DFT results

[HISS] Bi₂UO₆ (P3̄m1, no. 164), +1% biaxial strain in the (0001) plane: theoretical Eg (direct) = 3.775 eV, harmonic mean of the directional hole effective masses = 1.321 mₑ